DFT results

CaScZrIr2 (I-4m2) by DFT (r2SCAN) => reflectance (450 nm) 43 %, reflectance (550 nm) 48 %, reflectance (633 nm) 48 %, reflectance (650 nm) 49 %
FeInF6 (P-31c) by r2SCAN+U => field gradient Vzz (F) 11.3 ×10²¹ V/m², field gradient's asymmetry (F) 0.29
Mg3HfNi8 (R3m, no. 160) by DFT (r2SCAN) => reflectance (450 nm) 50 %, reflectance (550 nm) 59 %, reflectance (633 nm) 64 %, reflectance (650 nm) 64 %
Ag2AuBi (P4/mmm, no. 123) by DFT (r2SCAN) => volume 20.4 Å³/atom
Sc2Co3Ga (R-3m, no. 166) by DFT (r2SCAN) => formation energy -0.39 eV/atom
SrSn (Cmcm, no. 63) by DFT (r2SCAN) => mean Bader charge (Sr) 1.34 e, mean Bader charge (Sn) -1.34 e
Mo2Ga3Al4 (C2/m) by DFT (r2SCAN) => mean Bader charge (Mo) -1.05 e, mean Bader charge (Ga) -0.44 e, mean Bader charge (Al) 0.86 e
NaAgAl2S4 (I-42m, no. 121) by DFT (r2SCAN) => nearest neighbours (Al–S) 2.27 Å, nearest neighbours (Ag–S) 2.59 Å, nearest neighbours (Na–S) 2.66 Å
Sc2Ga3 (Fdd2) by DFT (r2SCAN) => formation energy -0.64 eV/atom
MoNiAs2 (P63/mmc) by DFT (r2SCAN) => volume 15.2 Å³/atom
ScRuSi2 (Pnma, no. 62) by DFT (r2SCAN) => plasma frequency 2.68 eV, rms Fermi velocity 2.88 ×10⁵ m/s, resistivity times mean free path 21.5 ×10⁻¹⁶ Ω m², lowest plasma frequency 1.97 eV, highest plasma frequency 3.61 eV, resistivity times mean free path along best axis 12.9 ×10⁻¹⁶ Ω m²
ZrSiAs (Pnma, no. 62) by DFT (r2SCAN) => interband ε2 (0.5 eV) 23, interband ε2 (0.75 eV) 19, interband ε2 (1 eV) 16, interband ε2 (1.25 eV) 12, interband ε2 (1.5 eV) 14, interband ε2 (2 eV) 15